DFT results

PbSnS2 (space group R3m), Ga_Sn, substitution level 1/7
functional: rVV10
substitution energy: 0.57 eV

YSi3 (space group I4/mmm), In_Y (17-fold site), substitution level 1/8
functional: HSE06
remark: doubtful
substitution energy: 3.29 eV

chalcopyrite copper aluminum diselenide (space group I-42d), In_Al, substitution level 1/8
functional: HSE06
substitution energy: 0.96 eV

Ba2Zn2O2SeTe (space group P3m1), N_Se, substitution level 1/4
functional: r2SCAN+D3(BJ)
substitution energy: 4.29 eV

dicobalt germanide (space group P4/nmm), Al_Ge, substitution level 1/8
functional: PET-OMat-S (machine-learned potential)
substitution energy: -0.08 eV

Ti3Ag (space group P4/nmm), Au_Ag, substitution level 1/8
functional: r2SCAN+SOC
remark: doubtful: it includes the strain energy of another functional's geometry
substitution energy: -0.76 eV

copper(I) tetracyanoborate (space group P-43m), Ga_N, substitution level 1/16
functional: PET-OMat-S (machine-learned potential)
substitution energy: 4.63 eV

Sn3Ge4 (space group R-3m), Ga_Ge (site 2 of 4), substitution level 1/24
functional: HSE06
remark: doubtful: it includes the strain energy of another functional's geometry
substitution energy: 0.28 eV

Y4AlS3 (space group Cmmm), In_Al, substitution level 1/4
functional: MS0
remark: doubtful: it includes the strain energy of another functional's geometry
substitution energy: -0.10 eV

NbWIrO9 (space group P3), Cl substituting for O (next to 1 Ir and 1 W), 1 in 27
functional: SCAN+rVV10
remark: doubtful: it includes the strain energy of another functional's geometry
substitution energy: 0.43 eV

Ba2BiNbO6 (space group C2/c), Zr_Bi, substitution level 1/4
functional: AM05
remark: doubtful: it includes the strain energy of another functional's geometry
substitution energy: -5.23 eV

Mg9Si5 (space group P63/m), Pb_Mg (4-fold site), substitution level 1/18
functional: PET-OMat-S (machine-learned potential)
substitution energy: 1.17 eV

GeSiO4 (space group Pmmm), S_O (next to 3 Ge), substitution level 1/32
functional: r2SCAN+rVV10
remark: doubtful: it includes the strain energy of another functional's geometry
substitution energy: 7.05 eV

RbScTe2 (space group R3m), Sb_Te (site 2 of 2), substitution level 1/14
functional: PET-OMAD-S (machine-learned potential)
substitution energy: 1.90 eV

CsCl-type RuSi (space group Pm-3m), Rh substituting for Si, 1 in 16
functional: MACE-MPA-0 (machine-learned potential)
substitution energy: 1.84 eV

GaAl2N2As (space group P3m1), Cd substituting for Al (site 3 of 4), 1 in 16
functional: MACE-MPA-0 (machine-learned potential)
substitution energy: 3.39 eV

RuCuAl2 (space group Fm-3m), Cd_Al, substitution level 1/16
functional: rev-vdW-DF2
substitution energy: 1.69 eV

Ba2Cd (space group I4/mmm), In_Cd, substitution level 1/9
functional: rev-vdW-DF2
remark: doubtful: it includes the strain energy of another functional's geometry
substitution energy: -0.35 eV

HgZn3O4 (space group Pmn21), Au substituting for Hg, 1 in 4
functional: PBEsol
substitution energy: 1.99 eV

luzonite Cu3AsS4, Hg_Cu (site 1 of 2), substitution level 1/15
functional: MACE-MPA-0 (machine-learned potential)
substitution energy: 0.78 eV

IGZO (space group R3m), Ca_In, substitution level 1/4
functional: BEEF-vdW
remark: doubtful: it includes the strain energy of another functional's geometry
substitution energy: -1.24 eV

BaCu2O2 (space group I41/amd), K_Ba, substitution level 1/6
functional: PET-OMat-S (machine-learned potential)
substitution energy: 2.07 eV

Ga6AlP3As4 (space group Cm), Ti_Ga (site 3 of 6), substitution level 1/18
functional: SevenNet-l3i5+D3(BJ) (machine-learned potential)
substitution energy: 0.16 eV

SbP5 (space group Cm), Ge_P (site 2 of 5), substitution level 1/30
functional: SCAN+rVV10
remark: doubtful: it includes the strain energy of another functional's geometry
substitution energy: -0.02 eV

Al4PAsSb2 (space group R3m), Ge substituting for Al (next to 1 As and 3 P), 1 in 16
functional: PBEsol
substitution energy: 1.42 eV

Ga2AlP3 (space group Pm), Si substituting for Al (site 1 of 2), 1 in 4
functional: HSE06
substitution energy: 2.15 eV

GeSb3Se6 (space group P1), In substituting for Sb (site 2 of 3), 1 in 9
functional: rVV10
remark: doubtful: the cells may differ in a second way, such as a distortion that only some of them made, so their differences needn't come from the stated change
substitution energy: -0.60 eV

Rb2CaBr4 (space group C2/m), Se substituting for Br (next to 2 Ca), 1 in 20
functional: r2SCAN
substitution energy: 2.64 eV

Ti2TaGe (space group P4/mmm), In_Ge, substitution level 1/8
functional: r2SCAN
substitution energy: 1.25 eV

BaCo2S3 (space group Cmcm), N_S (4-fold site), substitution level 1/12
functional: PBEsol
substitution energy: 1.40 eV

Sn5Ge5Si2 (space group Pm), Al_Ge (next to 2 Ge and 2 Sn), substitution level 1/10
functional: r2SCAN
substitution energy: 0.11 eV

ilmenite-type lithium niobate, Er_Nb, substitution level 1/8
functional: PBEsol
remark: doubtful: the cells may differ in a second way, such as a distortion that only some of them made, so their differences needn't come from the stated change
substitution energy: 3.51 eV